DFT results

formula; symmetry; case; method; remark; result
Er-substituted Pbca Hf0.5Zr0.5O2 (antipolar orthorhombic), Er/(all cations) = 18.8%, compensating O vacancy site fraction = 4.69%; -; stress-free, one quasi-random Hf13Zr13Er6O61 cell; LDA; "not checked against measurements; the polar phase is strongly distorted; a more distorted form of the stress-free polar phase is lower; the antipolar phase is strongly distorted; a more distorted form of the stress-free antipolar phase is lower"; total energy relative to the ferroelectric orthorhombic phase (Pca21) -19.5 meV per formula unit
β-Si3N4(0001) with 6.0 surface NH2 and 6.0 surface NH species per square nanometre; -; "reaction N-Hf(NMe2)3* + NH3 → N-Hf(NH2)(NMe2)2* + HNMe2 (co-reactant's ligand exchange; following N-H* + Hf(NMe2)4 → N-Hf(NMe2)3* + HNMe2; the grafted Hf is bonded to one NH and one NH2 of the surface), 1.50 nm² cell"; r²SCAN+rVV10; -; "qB(reacting Hf, TS) 2.49 e; qB(reacting H, TS) 0.48 e"
an isolated pair of neutral Sn and Pt atoms; -; lowest electronic state found, spin-unrestricted; scalar-relativistic CCSD(T); unlike r2SCAN's; N↑ − N↓ at 1.4 Å separation 0.00
an isolated pair of neutral V and Ga atoms; -; lowest electronic state found, the interaction energy over the bare nuclei's repulsion; scalar-relativistic r²SCAN; "not checked against measurements; r2SCAN's free V atom has a configuration that isn't the lowest in CCSD(T)"; "ratio of the interatomic potential to the unscreened nuclear Coulomb repulsion at 0.9 Å 0.0130; ratio of the interatomic potential to the unscreened nuclear Coulomb repulsion at 1 Å 0.00920; ratio of the interatomic potential to the unscreened nuclear Coulomb repulsion at 1.1 Å 0.00642; ratio of the interatomic potential to the unscreened nuclear Coulomb repulsion at 1.2 Å 0.00448; ratio of the interatomic potential to the unscreened nuclear Coulomb repulsion at 1.3 Å 0.00315; ratio of the interatomic potential to the unscreened nuclear Coulomb repulsion at 1.4 Å 0.00221"
amorphous Al2O3 with 7.2×10¹⁴ OH/cm²; -; "reaction C5H9O2* + H* → tBuCOOH at a full inhibitor layer of pivalic acid (bound by tBuCOOH + OH* → C5H9O2* + H2O; 3.6 per nm²), 1.11 nm² cell"; ωB97M-V//r²SCAN+rVV10; "r2SCAN+rVV10 missed its lab check on layers' densities and losses; one patch of a glass that a learned potential made; the slab has a lower form"; "reaction barrier 1.03 eV; ΔE_rxn (adsorbed products) 0.51 eV; ΔE_rxn to the separated products 1.71 eV; reaction energy for desorption of the gaseous product 1.20 eV"
Mo(110) (clean surface); -; "reaction C4H10N* → C4H9N + H* at a full inhibitor layer of butylamine (bound by BuNH2 → C4H10N* + ½ H2; 5.9 per nm²), 1.54 nm² cell"; transition-state theory on optB88-vdW//r²SCAN+rVV10; "r2SCAN+rVV10 missed its lab check on layers' densities and losses; a lower path may exist"; "activation energy of the forward reaction from the local Arrhenius slope at 250 °C 0.87 eV; decadic logarithm of the rate constant for the forward step in s⁻¹ at 250 °C 4.9; log10(k_rev/s⁻¹) at 250 °C 3.1"
hydrogenated amorphous silicon carbide (SiC:H) with 42% H (modelled as Si40C44H60); -; reaction Si-CH3 + H2O → Si-OH + CH4 of one molecule with one Si-CH3 bond, at one 1.89 Å bond picked as typical, with the attacked Si bonded to 4 C, and the leaving C to 3 H and 1 Si at angles of 104°, 109° and 122° to the bond, with the molecule beside it, before it reacts; r²SCAN+rVV10; the glass is a bond-switching model; "distance between the attacked Si and the leaving C 1.89 Å; Si–O_mol distance at the attacked Si 5.03 Å; interatomic distance between the reacting molecule's O and the migrating H 0.97 Å; distance between the leaving C and the transferred H 3.57 Å"
bixbyite In2O3; Ia-3, cubic; Ni substitutional on In, charge +1, on the In site with 6 O at 2.18 Å, atom: In with 6 O at 2.11 to 2.23 Å, 3.8 Å from the defect; r²SCAN ΔSCF; such values missed their lab check, which had only other elements; "In 3d core-level shift relative to the same site in the perfect crystal 0.34 eV; In 3d core-level binding energy shift relative to the average over In sites in the perfect crystal 0.35 eV; In 3d BE shift due to initial-state effects, relative to the same lattice site in the pristine bulk 0.40 eV; final-state contribution to the In 3d core-level shift relative to the same site in the perfect crystal -0.06 eV"
hexagonal LaAuSb; P63/mmc, hexagonal; r2SCAN structure; PBEsol; "without dispersion, so weakly bound layers or chains may lie too far apart; its Fermi surface is small, so slight doping could change this greatly"; "ballistic-limit conductance per cross-sectional area, current crossing the (0001) plane 0.0174 ×10¹⁵ S/m²; ballistic-limit conductance per cross-sectional area, current crossing the (10-10) plane 0.0303 ×10¹⁵ S/m²; ballistic-limit conductance per cross-sectional area, current crossing the (11-20) plane 0.0301 ×10¹⁵ S/m²; ballistic-limit conductance per cross-sectional area, current crossing the (10-11) plane 0.0300 ×10¹⁵ S/m²"
gas-phase abstraction Ti(N(CH3)2)3Cp + H → Ti(CH3NCH2)(N(CH3)2)2Cp + H2; -; -; transition-state theory with Eckart tunneling on r²SCAN-D4//ωB97X-D3(BJ); not checked against measurements; "decadic logarithm of the reaction rate constant in cm³ per molecule per second at 100 °C in the high-pressure limit -8.8; decadic logarithm of the reaction rate constant in cm³ per molecule per second at 200 °C in the high-pressure limit -9.1; decadic logarithm of the reaction rate constant in cm³ per molecule per second at 300 °C in the high-pressure limit -9.3; decadic logarithm of the reaction rate constant in cm³ per molecule per second at 400 °C in the high-pressure limit -9.4"
a-HfO2 with OH coverage of 6.7 nm⁻²; -; intact adsorbed MgCp2, coverage 0.84 per nm²; r²SCAN on r²SCAN+rVV10 geometries; "one small patch, and a learned potential made the glass; partly dissociated, with a bond stretched by over 18%"; adsorption-induced vacuum level shift ΔE_vac (relative to the surface without adsorbate) 0.96 eV
wurtzite AlN with 50% In on the cation sublattice; -; stress-free, one quasi-random Al24In24N48 cell; PBEsol; the same calculation in HSE06 missed its lab check; calculated band gap Eg (counting any defect levels) 1.28 eV
OH-covered amorphous InGaZnO4 (6.9 nm⁻²); -; etch step *Ga + *OH + HF(g) → *Ga-F + H2O(g) (HF turning OH into H2O, with its F going to Ga), 1.16 nm² cell; transition-state theory on RPBE//r²SCAN+rVV10; "not checked against measurements; one patch of a glass that a learned potential made; the barrier may be largely the molecule's release from another site; the products lie above the transition state; the surface is metastable, as it has a lower form"; "log10(rate/s⁻¹) per free site, from the gas at 1 Torr and 600 °C 0.3; log10 k (k in s⁻¹) at 25 °C, starting from the adsorbed state 0.9; log10 k (k in s⁻¹) at 250 °C, starting from the adsorbed state 5.6; log10 k (k in s⁻¹) at 600 °C, starting from the adsorbed state 8.2"
monolayer GaS on a polar monolayer of α-In2Se3-type Ga2S3; -; 1×1 on 1×1 cells, the polar layer strained to fit, the polar layer's dipole away from GaS, which lies on its sixfold side; r²SCAN+rVV10; not checked against measurements; "ΔEv (GaS edge minus polar-layer edge) 0.711 eV; EV − E_vac for GaS (E_vac taken beneath the polar layer) -4.820 eV; conduction band offset ΔEc (GaS minus polar layer) 1.213 eV; GaS CBM referenced to the vacuum level on the polar-layer side -2.151 eV"
the reaction AlHBr* → AlH* + Br* on W(110); -; -; rev-vdW-DF2; -; "aluminum-bromine distance in the activated complex (bond being broken) 2.73 Å; modulus of the imaginary harmonic frequency of the transition structure on a rigid slab 59 cm-1; net charge on the adsorbate at the saddle point (Bader partitioning) -0.11 e; zero-point vibrational energy correction to the forward reaction barrier -0.02 eV"
C2H2(ad) → 2 CH(ad) on Rh(111) (CHC precoverage: 3.0 nm⁻²); -; 1.01 nm² cell; r²SCAN+rVV10//rev-vdW-DF2; "the same calculation in rev-vdW-DF2 missed its lab check on clean surfaces' barriers; the slab's lower magnetic state isn't used"; "activation barrier relative to the adsorbed reactant 0.87 eV; Ea of the reverse step, with the products adsorbed apart as the reference 1.18 eV"
reaction CH2(SiCl3)2(g) + e⁻ → SiCl3CH2SiCl2⁻(g) + Cl(g); -; parent molecule: bis(trichlorosilyl)methane; r²SCAN-D4//ωB97X-D3(BJ); not checked against measurements; thermochemical threshold Eth(0 K) 2.12 eV
Ru(0001) (clean surface); -; "reaction [C2H5S]* + Ru(EtCp)2 → EtCp* + [C2H5S]Ru(EtCp) (Ru(EtCp)2 = bis(ethylcyclopentadienyl)ruthenium) at a full inhibitor layer of diethyl disulfide (bound by Et2S2 → 2 C2H5S*; 2.5 per nm²), 1.57 nm² cell, gas at 10 Pa"; transition-state theory on rev-vdW-DF2//r²SCAN+rVV10; "not checked against measurements; from a constrained structure, not a true saddle; with estimated vibrations"; base-10 logarithm of the unimolecular rate constant from the adsorbed state in s⁻¹ at 250 °C -24.1
TiN; Fm-3m; step along [011] on the (100) surface, unreconstructed, one layer high, from the vicinal (7 -1 1) surface with terraces 10.4 Å wide, second lowest-energy edge termination in PBEsol at midway chemical potentials, whose least coordinated atom is Ti with 3 neighbours, with 0.5 fewer N atoms per period than the crystal and its terraces would have; RPBE on rescaled PBEsol geometries; the same calculation in r2SCAN+rVV10 missed its lab check; "formation energy per step period at the center of the chemical potential range bounded by the pure elements 1180 meV; step energy per unit length at chemical potentials midway between the pure-element limits 389.9 meV/Å; formation energy per step period at the chemical potential of elemental titanium 413 meV; formation energy per step period at the chemical potential of elemental nitrogen 1947 meV"
H3O⁺-assisted hydrolysis of Si(OSiH3)2(OH)–OSiH3 (a cluster mimicking SiO2) at the Si–O bond in water; -; 3 further explicit waters, etchant at 1 mol/L, associative path; PBE0-D3(BJ)/SMD//B3LYP-D4; "this method missed its lab check; a structure keeps a stray imaginary mode; probably too high, as the hydronium must stay beside the bond"; Gibbs free energy change from the separated reactants to the second intermediate, an adduct, at 25 °C 82.4 kJ mol⁻¹
gaseous SiHBr2; -; name: dibromosilyl radical; B2GP-PLYP-D3(BJ)//ωB97X-D3(BJ); not checked against measurements; "VIE 8.62 eV; vertical electron affinity (VEA) 1.58 eV; adiabatic electron affinity Eea 2.47 eV; E(neutral) − E(anion) at the anion's equilibrium geometry 3.17 eV"
second transition state in the aqueous cleavage of the Si-H bond of SiHF2-H by F⁻; -; "3 further explicit waters, etchant at 1 mol/L, associative path; at this point: Si-O forms, Si-H breaks and 3 H transfers"; B3LYP-D4/C-PCM; -; "Si-H bond distance (bond to the leaving group) 1.636 Å; magnitude of the imaginary wavenumber 646 cm-1; internuclear distance of the nascent Si–O bond 1.793 Å; ∠(incoming group···central atom–leaving group) 90 deg"
sinoite (Si2N2O); -; Cu substitutional on Si, charge +1, spin 2, about C1 symmetry, nucleus: O with 1 Si at 1.61 Å and 1 Cu at 1.78 Å, 1.78 Å from the atom with the most spin; r²SCAN on HSE06 geometries; in a test radical the isotropic part was over 25% off the all-electron value; "Fermi contact hyperfine coupling a_iso of ¹⁷O -13.0 MHz; uniaxial hyperfine constant b of the oxygen-17 nucleus (A∥ = a + 2b) 5.53 MHz"
V-substituted orthorhombic Pca2_1 Hf0.5Zr0.5O2 (V on 12.5% of cation sites) compensated by vacancies on 3.12% of cation sites; -; stress-free, one quasi-random Zr14Hf13V4O64 cell, uniform polarization reversal through the tetragonal structure; r²SCAN+rVV10; "not checked against measurements; the tetragonal structure is distorted; the reversed state isn't stable"; barrier to the t-phase 17.1 meV per formula unit